At the HSE06 (partly with r²SCAN force constants) + T-matrix and Boltzmann transport level, a carbon atom occupying an oxygen lattice site in monoclinic HfO2 (O site with CN = 3, q = -2, defect conc. 1E20/cm3, excl. free-carrier scattering, direction-averaged) (remark: the same calculation in r2SCAN missed its lab check on dopants that give free carriers; the defect's scattering is probably a little low; the host's anharmonic force constants fit less well than usual) shows a lattice thermal conductivity at room temperature with defect scattering from force-constant changes only of 10.9 W m⁻¹ K⁻¹. At the r²SCAN+rVV10 level, a surface N atom (bonded to H and 3 Ta, and to Hf of the adsorbate; 0.1 Å above the adsorbate-free surface's top heavy atom; one of 2 alike) beside the adsorbed product of the step N-H* + HfCl4 → N-HfCl3* + HCl on θ-TaN(0001), with a full layer of NH in the places of the next N (surface concentration Γ = 1.12 nm⁻²) (remark: an idealized termination; the product may have lower forms) shows a N–H bond length of 1.02 Å, a shortest N-Ta bond distance of 2.13 Å, a largest bonded N–Ta distance of 2.19 Å and a surface–adsorbate N–Hf bond length of 2.30 Å. According to RPBE//rev-vdW-DF2, the surface reaction RhH(PF3)2(ads) + H(ads) → Rh(PF3)2(ads) + H2(ads) on Al/Rh-terminated RhAl(110) (remark: this method puts whole depositions too far uphill) has a ΔEr (each adsorbed species calculated separately) of 0.21 eV. At the PBE0-D3(BJ)//ωB97X-D3(BJ) level, the vapor-phase elimination of atomic F from InF2Cl to give InFCl (remark: not checked against measurements) shows a bond dissociation energy at 0 K of 4.25 eV. According to rev-vdW-DF2//r²SCAN+rVV10, the etch step (*O)SiF3 + PF3(g) → *OPF2 + SiF4(g) (PF3 breaking the last Si-O back bond; once the site has reacted with 2 HF) on OH-functionalized amorphous SiO2 at 4.1 OH/nm² (initial coordination shell of the reacting Si: 3 F at 1.56, 1.57 and 1.57 Å plus 1 O at 1.60 Å, scissile bond 1.60 Å, supercell area 1.45 nm²) (remark: not checked against measurements; one patch of a glass that a learned potential made; one site of one small amorphous model; the surface is metastable, as it has a lower form) has an E_ads of the reactant (negative if bound) of -0.29 eV, a ΔE_rxn with reactants and products at infinite separation of 0.36 eV, a reaction energy ΔE at the most favourable site found (isolated reactants to isolated products) of 0.03 eV and a relative energy of the adsorbed product state (separated reactants = 0) of 0.16 eV. According to transition-state theory on optB88-vdW//r²SCAN+rVV10, the reaction O-H* + Ti(NMe2)4 → O-Ti(NMe2)3* + HNMe2 (Ti(NMe2)4 = tetrakis(dimethylamido)titanium) at a full inhibitor layer of aniline (bound by aniline + OH* → C6H6N* + H2O; 2.7 per nm²), less one molecule per cell, on a-TiO2 with an OH site density of 4.1 sites/nm² (surface cell area 1.46 nm², p = 10 Pa) (remark: not checked against measurements; one patch of a glass that a learned potential made; with estimated vibrations) has an activation energy of the reaction from the adsorbed state, from the local Arrhenius slope at 250 °C of 0.75 eV, a base-10 logarithm of the unimolecular rate constant from the adsorbed state in s⁻¹ at 250 °C of 5.9, a log10(k_−1/s⁻¹) for the reverse step at 250 °C of -1.2 and a log10 of the reactive uptake coefficient at 250 °C of -0.1. At the r²SCAN+rVV10 level, a missing W atom next to an adsorbed H atom in unsupported monolayer 2H-WSe2 (remark: a lower bound, as the guest's own compounds aren't counted; not checked against measurements) shows an energy of formation when neutral, tungsten-rich, taking hydrogen from H2 gas of 5.23 eV and an energy of formation when neutral, selenium-rich, taking hydrogen from H2 gas of 3.61 eV. According to DD-PBE0, O-vacancy defect in a-In-Ga-Zn-O of metal composition In:Ga:Zn = 2:1:1 (atomic) (171-atom supercell, sample 2) (remark: a learned potential made the glass; not checked against measurements; corrected for the glass's own relaxation) has a thermodynamic (+2/0) level measured downwards from the conduction band minimum, with the site optimized separately for each charge state of 0.01 eV. According to optB88-vdW//rev-vdW-DF2, CH3I adsorbed on Ni/Si-terminated NiSi(111) (remark: the same calculation in rev-vdW-DF2 missed its lab check on binding energies) has an adsorption free energy in the harmonic approximation at 200 °C and 10 Pa of 0.46 eV, an adsorption free energy in the harmonic approximation at 300 °C and 10 Pa of 0.68 eV and an adsorption free energy in the harmonic approximation at 400 °C and 10 Pa of 0.89 eV. At the rev-vdW-DF2 level, the band of the antisymmetric N-H stretch of weakly hydrogen-bonded NH2 bonded to Hf and Si (one mode per cell) at the reacting site after the step N-H* + Hf(OMe)4 → N-Hf(OMe)3* + MeOH on β-Si3N4(0001) with 6.0 NH2 and 6.0 NH per nm² (1.5 nm² cell) (remark: the product may have lower forms) shows a mean bond length ⟨r⟩ of the stretching bonds of 1.021 Å. According to ωB97M-V//ωB97X-D3(BJ), the gas-phase dissociative electron attachment e⁻ + TiCl2(OtBu) → TiCl(OtBu)⁻ + Cl (remark: not checked against measurements) has a thermochemical threshold at 0 K of 3.73 eV. According to PBE0-D3(BJ) on r²SCAN+rVV10 geometries, the reaction Al-O + H2O → Al-OH + H-O of one molecule with one Al-O bond in a-HfAl2O5 (attack at Al with 4 O nearest neighbors, breaking a typical 1.77 Å bond to O, which has 2 Al and 1 Hf neighbors and bond angles of 113° and 142° with that bond) (remark: barely checked against measurements; a learned potential made the glass; other bonds change too; probably about 0.2 eV too low, to judge by coupled cluster on molecules; the search is unsure in glasses with a metal; the attacked bond doesn't fully break; a higher saddle may lie on the way) has a ΔE‡ (relative to the separated gas molecule and glass) of 1.32 eV.